Simulation summary

1. K4MgCdSn2 [P-6m2], (11-20) surface, 13.0 Å film: PBEsol work function φ 2.89 eV
2. tetragonal Nb2TaC3(100) slab [No. 129], d_slab = 9.4 Å: PBEsol work function φ 3.93 eV
3. tetragonal AgPd4Ca5(101) slab [No. 123], d_slab = 13.7 Å: r2SCAN+SOC work function φ 3.38 eV
4. tetragonal Rh2W(001) slab [No. 141], d_slab = 11.5 Å: HSE06 work function φ 4.99 eV
5. monoclinic Sc3AsTe(010) slab [No. 11], d_slab = 3.9 Å: r2SCAN work function φ 3.36 eV
6. tetragonal La2Mg(110) slab [No. 123], d_slab = 10.6 Å: PBEsol work function φ 3.14 eV
7. tetragonal RhCa2(101) slab [No. 140], d_slab = 11.5 Å: optB86b-vdW work function φ 3.08 eV
8. tetragonal Al3Rh2Ti(110) slab [No. 123], d_slab = 6.2 Å: SOGGA work function φ 4.50 eV
9. monoclinic Sc4BBrCl4(010) slab [No. 12], d_slab = 5.3 Å: PBEsol work function φ 2.82 eV
10. hexagonal Sn2In3RhLa3(10-10) slab [No. 189], d_slab = 19.9 Å: PBEsol work function φ 3.25 eV
11. rhombohedral ZnAg2La(11-20) slab [No. 166], d_slab = 6.9 Å: HSE06 work function φ 3.42 eV
12. orthorhombic Ni2CaP4(010) slab [No. 70], d_slab = 9.2 Å: PBEsol work function φ 4.07 eV
13. orthorhombic AuPt2Ca3(100) slab [No. 65], d_slab = 7.4 Å: AM05 work function φ 2.70 eV
14. orthorhombic GaZr2Y(110) slab [No. 63], d_slab = 12.5 Å: SCAN+rVV10 work function φ 3.23 eV
15. Zn4Ni2Y, thin film exposing the (100) face, roughly 10 angstroms thick, using the ordered phase's crystallographic axes: mBEEF work function φ 4.13 eV
16. orthorhombic NaO3(010) slab [No. 44], d_slab = 13.5 Å: LDA work function φ 5.46 eV
17. cubic BiPtSb(001) slab [No. 198], d_slab = 9.9 Å: HSE06 work function φ 4.56 eV
18. tetragonal AgAu4Pd4(100) slab [No. 139], d_slab = 8.4 Å: rev-vdW-DF2 work function φ 5.40 eV
19. tetragonal GaVHf(100) slab [No. 129], d_slab = 5.5 Å: PBEsol work function φ 3.98 eV
20. orthorhombic InAuPt2La3Mg2(010) slab [No. 38], d_slab = 6.6 Å: HSE06 work function φ 2.79 eV
21. tetragonal AgPd2Sr2(100) slab [No. 127], d_slab = 7.4 Å: LDA work function φ 2.79 eV
22. AuPtHf2, thin film exposing the (001) face, roughly 13 angstroms thick, using the ordered phase's crystallographic axes: v2-sregTM work function φ 3.27 eV
23. monoclinic InPd4Pt2(100) slab [No. 12], d_slab = 8.6 Å: WC work function φ 4.89 eV
24. Pt3Pd [P63/mmc], (0001) surface, 9.3 Å film: r2SCAN+D3(BJ)-ATM work function φ 5.63 eV
25. orthorhombic AlWO4(100) slab [No. 65], d_slab = 9.5 Å: r2SCAN work function φ 7.29 eV
26. tetragonal CuNiPd(110) slab [No. 107], d_slab = 7.5 Å: HSE06 (remark: doubtful: the cells may be in different spin or electronic states, so their differences needn't come from the stated change) work function φ 4.59 eV
27. trigonal Sn6Cu3AuCo2(11-20) slab [No. 149], d_slab = 7.0 Å: AM05 work function φ 4.00 eV
28. tetragonal Pd2ZrSc3(110) slab [No. 123], d_slab = 9.3 Å: r2SCAN work function φ 3.45 eV
29. tetragonal Rh2FeTi3(101) slab [No. 123], d_slab = 8.4 Å: HISS work function φ 3.45 eV
30. tetragonal Pt8Ge(001) slab [No. 139], d_slab = 7.9 Å: r2SCAN+SOC work function φ 5.49 eV
31. SrPdSi3 [I4mm], (100) surface, 6.4 Å film: PBEsol work function φ 3.88 eV
32. orthorhombic NiHfGe2(100) slab [No. 31], d_slab = 5.8 Å: r2SCAN work function φ 4.24 eV